DFT results

BaNiO3 [P6_3mc] was studied in r2SCAN (remark: doubtful; without LO-TO splitting), where its highest-frequency Γ mode without LO–TO splitting equals 648 cm⁻¹.

MgInNO [Pmc2_1] was studied in HSE06, where its ΔH_f equals -1.1 eV atom⁻¹.

Within HISS, La2Ni8SiGe [Immm] is found to have a mean atomic volume of 14 Å3/atom.

Within r2SCAN, ScZrN2 [C2/m] is found to have a mean atomic volume of 12 Å3/atom.

Within HSE12s, Ag is found to have an average DOS within approximately ±0.4 eV of the Fermi level of 0.232 states/eV per atom.

Within PET-MAD-S 1.6 (machine-learned potential), Fr2Rb2CuAg3Te4 [Cm] is found to have a polycrystalline transverse sound velocity of 1.469 km s⁻¹ and a Debye temperature Θ_D from the average sound velocity of 147.5 K.

Within r²SCANh, RbNbSe3 [Cmc2_1] (+2% biaxial strain in the (001) plane, other dimensions held) is found to have a calculated band-gap energy of 0.6 eV.

MoIr [Amm2] was studied in HSE06 (remark: doubtful: it includes the strain energy of another functional's geometry), where its ΔH_f equals -0.2 eV atom⁻¹.

Within CHGNet 0.3.0 (machine-learned potential), Zr2CSb [P63/mmc] is found to have a mean atomic volume of 18 Å3/atom.

Within OFR2, HfSnPt3Se10 [P3m1] (at 1.5 GPa) is found to have an average DOS within approximately ±0.4 eV of the Fermi level of 0.178 states/eV per atom.

Within PET-OMat-S (machine-learned potential), SrZn2P [I-4m2] is found to have a mean atomic volume of 22 Å3/atom.

Bi2STeCl2 [P3m1] was studied in LDA, where its ΔH_f equals -0.7 eV atom⁻¹.

KAgF6 [R-3m] was studied in r2SCAN (remark: doubtful: two programs disagree under PBEsol), where its mean atomic volume equals 15 Å3/atom.

Within PBEsol+DMFT, Co3Al2Ge2 [Immm] (on the lattice of Co3Ga2Ge2) is found to have a long-time d-shell moment in the paramagnet (maximum over sites) of 0.207 Bohr magnetons, a maximum short-time (τ = 0) d-shell moment of 1.351 Bohr magnetons and an effective mass enhancement of 1.343.

Within PET-OMAD-S (machine-learned potential), PdAuAgCu [P4mm] (remark: without LO-TO splitting) is found to have a highest-frequency Γ mode without LO–TO splitting of 217 cm⁻¹.

Within r2SCAN, Rb2SeCl4IBr [I4mm] is found to have a mean atomic volume of 32 Å3/atom.

Within r2SCAN, Al5P2As2Sb [R3m] is found to have a mean atomic volume of 23 Å3/atom.

InAsS4 [I-4] was studied in HSE06, where its calculated smallest valence-to-conduction band gap at the same k-point equals 3.429 eV.

MgZn2In2Se6 [P1] (+2% biaxial strain in the (100) plane) was studied in HSE06 (remark: without LO-TO splitting), where its highest-frequency Γ mode without LO–TO splitting equals 305 cm⁻¹.

Within SOGGA, Pt2RhAuZn2 [I4/mmm] is found to have a mean atomic volume of 14 Å3/atom.

Within PBEsol0+SOC, Mg2AsP7 [P1] (+1% biaxial strain in the (001) plane) is found to have a mean atomic volume of 20 Å3/atom.

TaW3Mo3Al [R3] was studied in r2SCAN, where its average DOS within approximately ±0.2 eV of the Fermi level equals 0.754 states/eV per atom.

Within PET-OMAD-S (machine-learned potential), Cd3HgSeTe3 [R3m] is found to have a lowest q = 0 optical phonon frequency ν_opt (minus sign if imaginary) of 19.29 cm⁻¹.

GaAl3N3P [Amm2] (at 6 GPa) was studied in r2SCAN, where its distance from Al to its farthest first-shell neighbor equals 1.999 Å and its ΔV/V equals -3.490 %.